With DFT-r2SCAN, we obtain for CoAg2SnSe4 [I-4] (remark: not the ground state) a total magnetic moment per atom of 0.38 μ_B/atom.
With DFT-r2SCAN, we obtain for LiNbOsSn [F$\bar{4}$3m] an enthalpy of formation of -0.39 eV per atom.
With DFT (LDA), we obtain for Se [C2/m] a calculated band gap E$_g$ of 0.51 eV. When Se (trigonal) is measured, the band gap is 1.8 eV (300 K, direct).
With DFT-HSE06, we obtain for C$_2$GeMg$_3$N$_6$ [C2/m] an electron band mass of 0.64 m0.